Computed values

Within DFT (r2SCAN), hexagonal Hf₃Zr₃IrSb₂ [P-62m] is found to have a N(EF) of 0.60 per eV per atom.